{"formula": "InAl2Sb3 (indium aluminum antimonide)", "sg": "Imm2, No. 44", "xc": "HSE06", "calculated E_g (direct) [eV]": 1.60}
{"formula": "chalcopyrite MnSiP2", "xc": "HSE06", "calculated E_g (direct) [eV]": 2.31}
{"formula": "BeVO2(AsO4)", "sg": "P1, No. 1", "xc": "HSE06", "calculated E_g (direct) [eV]": 4.88}
{"formula": "intermetallic NaRaBi", "sg": "P-62m, No. 189", "xc": "HSE06", "calculated E_g (direct) [eV]": 0.48}
{"formula": "Ba5Pb11F32 (barium lead fluoride)", "sg": "Pm, No. 6", "xc": "PBE0", "calculated E_g (direct) [eV]": 6.80, "density [g/cc]": 7.21, "decomposition energy ΔE_d (compound minus competing phases) [meV per atom]": 20}
{"formula": "Na2CaGd2O5 (sodium calcium gadolinium oxide)", "sg": "Cmcm, No. 63", "xc": "PBE", "calculated E_g (direct) [eV]": 2.98}
{"formula": "TeSe2", "sg": "C2", "xc": "HSE06", "calculated E_g (direct) [eV]": 1.25, "calculated band gap with SOC [eV]": 1.08}
{"formula": "CaAl2O(BO3)2", "sg": "R32, No. 155", "xc": "HSE06", "calculated E_g (direct) [eV]": 6.53, "density [g/cc]": 2.40, "decomposition energy ΔE_d (compound minus competing phases) [meV per atom]": 13}
{"formula": "InSiI5", "sg": "C2/c, No. 15", "xc": "r²SCAN+rVV10", "calculated E_g (direct) [eV]": 2.75}
{"formula": "RbSnAs (rubidium tin arsenide)", "sg": "P63mc, No. 186", "xc": "HSE06", "calculated E_g (direct) [eV]": 0.78}
{"formula": "claudetite (As2O3)", "sg": "P21/c", "experiment": "band gap = 4.0 eV (monoclinic)", "xc": "HSE06", "calculated E_g (direct) [eV]": 5.27}
{"formula": "CsAlSiO4", "sg": "Pna21", "xc": "r²SCAN0", "calculated E_g (direct) [eV]": 7.56, "density [g/cc]": 3.70, "decomposition energy ΔE_d (compound minus competing phases) [meV per atom]": -54}
{"formula": "MgFeF6", "sg": "C2", "xc": "r²SCAN+U", "calculated E_g (direct) [eV]": 0.76}
{"formula": "B1 LiH", "xc": "r2SCAN", "calculated E_g (direct) [eV]": 3.63}
{"formula": "NaNbSe2 (sodium niobium selenide)", "sg": "P63/mmc, No. 194", "xc": "HSE06", "calculated E_g (direct) [eV]": 1.58}
{"formula": "HfClF3", "sg": "C2/m", "xc": "HSE06", "calculated E_g (direct) [eV]": 5.85, "density [g/cc]": 4.82, "decomposition energy ΔE_d (compound minus competing phases) [meV per atom]": 137}